Calculated properties

* Ti diffusion along the coincidence interface of Ir(111) with O-terminated α-quartz SiO2(0001), matched at 13:4 surface cells, rotated by 13.9°, SiO2 strained by -0.4% and -0.4%: RPBE (remark: the same calculation in r2SCAN missed its lab check; an idealized interface) energy of the substitutional Ti above the most stable state of Ti there 0.65 eV, energy of the pair of substitutional Ti and a vacancy on Ir sites above the most stable state of Ti there 0.61 eV, energy of the Ti interstitial or interstitialcy above the most stable state of Ti there 0.00 eV
* Ti diffusion along the coincidence interface of Cu(111) with bcc Ta(110), 14:10 surface cells in registry, relative rotation 10.2°, tantalum strained by 3.1% and -2.7%: RPBE (remark: the same calculation in r2SCAN missed its lab check; an idealized interface) energy of the substitutional Ti above the most stable state of Ti there 0.00 eV, energy of the pair of substitutional Ti and a vacancy on Cu sites above the most stable state of Ti there 0.52 eV